Computed values

* Ru deposition on an Ru(10$\bar{1}$5) substrate by thermal ALD with sequential exposures to Ru(2,3-dimethyl-1,3-butadiene)(CO)$_3$ and CH$_3$OH, doses: 10 Pa for 2 s then 100 Pa for 10 s, with 5 s purges, dmbd: 2,3-dimethylbutadiene: a mean-field microkinetic model on rev-vdW-DF2 (worse than guessing on published processes) (remark: this model missed its lab check; every site acts as a step edge in the model; the model has no sink for the precursor's carbon, so any that stays limits growth; no growth of Ru, with solid C favoured; that may be false, as this functional puts deposition too far uphill) net growth per cycle (GPC) of Ru at 100 °C 0.00 atoms/nm², net growth per cycle (GPC) of Ru at 200 °C 0.00 atoms/nm², net growth per cycle (GPC) of Ru at 300 °C 0.00 atoms/nm², net growth per cycle (GPC) of Ru at 400 °C 0.00 atoms/nm²
* a-SiO$_2$ slab with 4.1 surface OH per nm², reaction O-H* + SiHCl3 → O-SiCl3* + H2, 1.45 nm² supercell: HSE06-D3(BJ)//r2SCAN+rVV10 (remark: not checked against measurements; one patch of a glass that a learned potential made; the slab has a lower form) reaction energy from the separated reactants to the adsorbed products -1.14 eV, overall reaction energy, separated reactants to separated products -1.07 eV, E$_{des}$ of the gaseous product 0.07 eV